Simulation summary

Calculations on tetragonal Ba₂O₇Ra₂ (space group P4/nmm) with r²SCAN+rVV10 yield a volumetric mass density of 7.01 g cm⁻³, an E_hull (compound itself excluded from the hull) of 11 meV/atom and an E_coh of 4.73 eV/atom. Experiment gives HfC (Fm-3m) a density of 12.65 g/cm³ (ceramic). Calculations on rock-salt hafnium(IV) carbide with PBEsol yield a volumetric mass density of 12.94 g cm⁻³, an E_hull (compound itself excluded from the hull) of -69 meV/atom and an electronic DOS g(E_F) of 0.14 per eV per atom. With r²SCAN+rVV10, we obtain for SnGe2Si (space group I-42d) a volumetric mass density of 4.97 g cm⁻³, an E_hull (compound itself excluded from the hull) of 35 meV/atom and an E_coh of 4.07 eV/atom. Calculations on tetragonal Ge₂Hf₂Ti (space group P4/mbm) with r2SCAN yield a volumetric mass density of 10.17 g cm⁻³, an E_hull (compound itself excluded from the hull) of 43 meV/atom, an E_coh of 5.79 eV/atom and an electronic DOS g(E_F) of 0.31 per eV per atom. Calculations on Re5B6 (space group P63/mmc) with r2SCAN yield a volumetric mass density of 14.79 g cm⁻³, an E_hull (compound itself excluded from the hull) of 28 meV/atom, an E_coh of 7.17 eV/atom and an electronic DOS g(E_F) of 0.21 per eV per atom. With r2SCAN, we obtain for rhombohedral CPt₃₂Tc₈ (space group R-3m) (spin-unpolarized) a volumetric mass density of 19.19 g cm⁻³, an E_coh of 5.89 eV/atom and an electronic DOS g(E_F) of 1.366 per eV per atom. With r²SCAN+rVV10, we obtain for rhombohedral Bi₃Te₄ (space group R-3m) a volumetric mass density of 7.83 g cm⁻³, an E_hull (compound itself excluded from the hull) of 68 meV/atom, an E_coh of 2.71 eV/atom and an electronic DOS g(E_F) of 0.47 per eV per atom. Calculations on monoclinic NiTe₄Zr₂ (space group C2/m) with r2SCAN yield a volumetric mass density of 7.04 g cm⁻³, an E_hull (compound itself excluded from the hull) of 104 meV/atom, an E_coh of 4.40 eV/atom and an electronic DOS g(E_F) of 0.36 per eV per atom. Calculations on cubic Al₃Mo₂O₁₂Y₃ (space group Ia-3d) with r²SCAN+U yield a volumetric mass density of 5.13 g cm⁻³ and an E_hull (compound itself excluded from the hull) of -5 meV/atom. Calculations on orthorhombic BiCsO₂ (space group Pbcm) with r²SCAN+rVV10 yield a volumetric mass density of 6.49 g cm⁻³ and an E_hull (compound itself excluded from the hull) of 43 meV/atom. Calculations on CdIn10SnTe12Se6 (space group P1) with r²SCAN+rVV10 yield a volumetric mass density of 5.63 g cm⁻³, an E_hull (compound itself excluded from the hull) of 78 meV/atom and an E_coh of 3.00 eV/atom. Calculations on orthorhombic BeHfTe (space group Cmcm) with r²SCAN+rVV10 yield a volumetric mass density of 8.72 g cm⁻³, an E_hull (compound itself excluded from the hull) of -39 meV/atom, an E_coh of 5.02 eV/atom and an electronic DOS g(E_F) of 0.21 per eV per atom. With r2SCAN, we obtain for tetragonal Co₄Mn₂Y₃ (space group I4₁/amd) a volumetric mass density of 6.87 g cm⁻³, an E_hull (compound itself excluded from the hull) of 66 meV/atom, an E_coh of 4.28 eV/atom and an electronic DOS g(E_F) of 0.52 per eV per atom. Calculations on rhombohedral Cs₃Pd₂ (space group R-3) with r2SCAN yield a volumetric mass density of 4.59 g cm⁻³, an E_hull (compound itself excluded from the hull) of 164 meV/atom and an E_coh of 1.92 eV/atom. Calculations on triclinic BaHf₆S₂₄Sb₄Ta₂ (space group P-1) with r2SCAN yield a volumetric mass density of 4.94 g cm⁻³, an E_hull (compound itself excluded from the hull) of 28 meV/atom and an E_coh of 4.99 eV/atom. Calculations on triclinic Cd₃Hf₃Mg₅O₁₆Sn (space group P1) with r²SCAN+rVV10 yield a volumetric mass density of 6.55 g cm⁻³, an E_hull (compound itself excluded from the hull) of 47 meV/atom and an E_coh of 5.71 eV/atom. With r2SCAN, we obtain for orthorhombic NiO₄Zn₂ (space group Cmmm) a volumetric mass density of 5.99 g cm⁻³, an E_hull (compound itself excluded from the hull) of 164 meV/atom, an E_coh of 3.89 eV/atom and an electronic DOS g(E_F) of 0.26 per eV per atom. With r²SCAN+rVV10, we obtain for cubic F₁₂InRb₃Zn₄ (space group Im-3m) a volumetric mass density of 5.23 g cm⁻³, an E_hull (compound itself excluded from the hull) of 18 meV/atom and an E_coh of 3.84 eV/atom. With r2SCAN, we obtain for orthorhombic BaHf₂N₃ (space group Cmcm) a volumetric mass density of 9.06 g cm⁻³, an E_hull (compound itself excluded from the hull) of 130 meV/atom, an E_coh of 6.41 eV/atom and an electronic DOS g(E_F) of 0.29 per eV per atom. With r2SCAN, we obtain for orthorhombic Au₄BaY₄ (space group Immm) a volumetric mass density of 8.48 g cm⁻³, an E_hull (compound itself excluded from the hull) of 72 meV/atom, an E_coh of 4.36 eV/atom and an electronic DOS g(E_F) of 0.95 per eV per atom. With r²SCAN+U, we obtain for orthorhombic Mg₅Ni₂O₈ (space group Immm) a volumetric mass density of 4.23 g cm⁻³ and an E_hull (compound itself excluded from the hull) of 3 meV/atom. Calculations on cubic Ac₂AlFeO₆ (space group Fm-3m) with r²SCAN+U yield a volumetric mass density of 8.71 g cm⁻³ and an E_hull (compound itself excluded from the hull) of 13 meV/atom. With r2SCAN, we obtain for defect chalcopyrite magnesium gallium selenide a volumetric mass density of 4.45 g cm⁻³, an E_hull (compound itself excluded from the hull) of -15 meV/atom and an E_coh of 3.44 eV/atom. Calculations on MgIrCu (space group Imma) with PBEsol yield a volumetric mass density of 10.42 g cm⁻³, an E_hull (compound itself excluded from the hull) of 51 meV/atom and an electronic DOS g(E_F) of 0.90 per eV per atom.